First-principles data

r2SCAN run on tetragonal CoPrGe [P4/nmm] finished: mean Bader atomic volume of praseodymium = 23.0 Å3, mean Bader atomic volume of cobalt = 14.1 Å3, mean Bader atomic volume of germanium = 24.5 Å3
r2SCAN run on KIrIn3 [Pm-3m] finished: mean Bader atomic volume of potassium = 22.1 Å3, mean Bader atomic volume of iridium = 27.6 Å3, mean Bader atomic volume of indium = 30.4 Å3
r2SCAN run on IrAsP [P21/c] finished: mean Bader atomic volume of iridium = 17.3 Å3, mean Bader atomic volume of arsenic = 17.0 Å3, mean Bader atomic volume of phosphorus = 15.1 Å3
r2SCAN run on monoclinic HgCuPO4 [C2/m] finished: mean Bader atomic volume of copper = 10.6 Å3, mean Bader atomic volume of mercury = 24.9 Å3, mean Bader atomic volume of phosphorus = 2.9 Å3, mean Bader atomic volume of oxygen = 14.5 Å3
r2SCAN+rVV10 run on triclinic YPSe2S2 [P-1] finished: mean Bader atomic volume of yttrium = 14.9 Å3, mean Bader atomic volume of phosphorus = 12.4 Å3, mean Bader atomic volume of selenium = 32.1 Å3, mean Bader atomic volume of sulfur = 28.5 Å3
r2SCAN+U run on trigonal CePbLiBr6 [P-31c] finished: mean Bader atomic volume of lithium = 4.0 Å3, mean Bader atomic volume of lead = 25.9 Å3, mean Bader atomic volume of cerium = 21.1 Å3, mean Bader atomic volume of bromine = 40.7 Å3
r2SCAN run on AgMnCr4S8 [F-43m] finished: mean Bader atomic volume of silver = 20.5 Å3, mean Bader atomic volume of manganese = 13.8 Å3, mean Bader atomic volume of chromium = 9.8 Å3, mean Bader atomic volume of sulfur = 23.3 Å3
r2SCAN run on tetragonal AgPt4Sr2As3 [P-4m2] finished: mean Bader atomic volume of strontium = 17.8 Å3, mean Bader atomic volume of platinum = 23.1 Å3, mean Bader atomic volume of silver = 18.1 Å3, mean Bader atomic volume of arsenic = 18.6 Å3
r2SCAN run on monoclinic TaInO3 [C2/m] finished: mean Bader atomic volume of indium = 31.3 Å3, mean Bader atomic volume of tantalum = 9.3 Å3, mean Bader atomic volume of oxygen = 14.8 Å3
r2SCAN+rVV10 run on Rb3Sc3US8 [R-3m] finished: mean Bader atomic volume of rubidium = 27.2 Å3, mean Bader atomic volume of scandium = 10.3 Å3, mean Bader atomic volume of uranium = 19.2 Å3, mean Bader atomic volume of sulfur = 31.4 Å3
r2SCAN run on La2PdPtZn4 [Amm2] finished: mean Bader atomic volume of lanthanum = 21.9 Å3, mean Bader atomic volume of palladium = 21.7 Å3, mean Bader atomic volume of platinum = 24.5 Å3, mean Bader atomic volume of zinc = 17.3 Å3
r2SCAN run on MgZr4Rh [P4/mmm] finished: mean Bader atomic volume of magnesium = 11.4 Å3, mean Bader atomic volume of zirconium = 23.2 Å3, mean Bader atomic volume of rhodium = 23.4 Å3
r2SCAN run on orthorhombic YGe [Cmcm] finished: mean Bader atomic volume of yttrium = 17.4 Å3, mean Bader atomic volume of germanium = 28.3 Å3
r2SCAN run on orthorhombic PdRh3Sb2 [Pmc21] finished: mean Bader atomic volume of rhodium = 16.6 Å3, mean Bader atomic volume of palladium = 16.5 Å3, mean Bader atomic volume of antimony = 16.4 Å3
r2SCAN+rVV10 run on monoclinic PtTa2Se2S4 [C2/m] finished: mean Bader atomic volume of platinum = 19.6 Å3, mean Bader atomic volume of tantalum = 12.0 Å3, mean Bader atomic volume of selenium = 25.0 Å3, mean Bader atomic volume of sulfur = 22.4 Å3
r2SCAN run on Ag2ZnBi [P4/mmm] finished: mean Bader atomic volume of silver = 19.7 Å3, mean Bader atomic volume of zinc = 14.0 Å3, mean Bader atomic volume of bismuth = 27.2 Å3
r2SCAN+rVV10 run on anti-Th3P4-type Bi3Nd4 finished: mean Bader atomic volume of neodymium = 24.2 Å3, mean Bader atomic volume of bismuth = 42.4 Å3
r2SCAN+rVV10 run on K2PbBr4 [Cmmm] finished: mean Bader atomic volume of potassium = 22.0 Å3, mean Bader atomic volume of lead = 25.6 Å3, mean Bader atomic volume of bromine = 43.9 Å3
r2SCAN run on tetragonal Pt2PdRu [P4/mmm] finished: mean Bader atomic volume of ruthenium = 12.8 Å3, mean Bader atomic volume of palladium = 14.3 Å3, mean Bader atomic volume of platinum = 15.9 Å3
r2SCAN+rVV10 run on tetragonal MgLa5Te8 [I-4] finished: mean Bader atomic volume of lanthanum = 23.2 Å3, mean Bader atomic volume of magnesium = 8.3 Å3, mean Bader atomic volume of tellurium = 40.2 Å3
r2SCAN run on Hf2Rh3Al9 [C2/c] finished: mean Bader atomic volume of hafnium = 16.0 Å3, mean Bader atomic volume of rhodium = 33.5 Å3, mean Bader atomic volume of aluminum = 9.4 Å3
r2SCAN run on rhombohedral ZnNi16Ca2 [R3m] finished: mean Bader atomic volume of calcium = 12.1 Å3, mean Bader atomic volume of nickel = 12.6 Å3, mean Bader atomic volume of zinc = 11.4 Å3
r2SCAN+rVV10 run on monoclinic Al2PbCl8 [C2/c] finished: mean Bader atomic volume of lead = 24.5 Å3, mean Bader atomic volume of aluminum = 4.5 Å3, mean Bader atomic volume of chlorine = 33.3 Å3
r2SCAN run on Sc8FeGa2 [C2/m] finished: mean Bader atomic volume of scandium = 14.7 Å3, mean Bader atomic volume of iron = 37.6 Å3, mean Bader atomic volume of gallium = 36.4 Å3
r2SCAN run on tetragonal AgCu3Sc4 [P4/mmm] finished: mean Bader atomic volume of scandium = 11.8 Å3, mean Bader atomic volume of copper = 22.7 Å3, mean Bader atomic volume of silver = 26.5 Å3
r2SCAN run on tetragonal ZnSrPF [P4/nmm] finished: mean Bader atomic volume of strontium = 17.2 Å3, mean Bader atomic volume of zinc = 13.4 Å3, mean Bader atomic volume of phosphorus = 28.1 Å3, mean Bader atomic volume of fluorine = 14.0 Å3
r2SCAN run on tetragonal AlMn5Ta4 [P4/mmm] finished: mean Bader atomic volume of tantalum = 15.1 Å3, mean Bader atomic volume of manganese = 14.3 Å3, mean Bader atomic volume of aluminum = 13.1 Å3
r2SCAN run on Y2Rh5SnSi2 [P4/mbm] finished: mean Bader atomic volume of yttrium = 13.9 Å3, mean Bader atomic volume of rhodium = 19.5 Å3, mean Bader atomic volume of tin = 19.3 Å3, mean Bader atomic volume of silicon = 11.1 Å3
r2SCAN run on tetragonal Sn2RuSc [I4/mmm] finished: mean Bader atomic volume of scandium = 11.5 Å3, mean Bader atomic volume of ruthenium = 20.2 Å3, mean Bader atomic volume of tin = 25.1 Å3
r2SCAN+U run on monoclinic Mn3MgCuO8 [C2/m] finished: mean Bader atomic volume of copper = 8.9 Å3, mean Bader atomic volume of magnesium = 4.8 Å3, mean Bader atomic volume of manganese = 6.7 Å3, mean Bader atomic volume of oxygen = 13.6 Å3
r2SCAN run on orthorhombic AgPd2Ba2 [Immm] finished: mean Bader atomic volume of barium = 27.4 Å3, mean Bader atomic volume of palladium = 26.4 Å3, mean Bader atomic volume of silver = 26.7 Å3
r2SCAN+rVV10 run on triclinic SnTl2S3 [P-1] finished: mean Bader atomic volume of thallium = 30.9 Å3, mean Bader atomic volume of tin = 17.7 Å3, mean Bader atomic volume of sulfur = 30.5 Å3